Computed values

aqueous [Sn(HSO4)(SO4)(OH)(H2O)3], octahedral, singlet, ligand bound by 2 sulfuryl O, protonated at sulfuryl O; ligand, in any protonation state: sulfate
functional: ωB97M-V/SMD//B3LYP-D4 with no outer waters
IAO partial charge of Sn: 2.02 e
SO₄ ligand group charge from intrinsic atomic orbital analysis: -1.37 e
intrinsic atomic orbital charge on the hydrogen sulfate ligand: -0.75 e
average IAO charge per water ligand: 0.20 e
hydroxide ligand IAO charge: -0.50 e
partial charge on the most positive H atom from intrinsic atomic orbital analysis: 0.461 e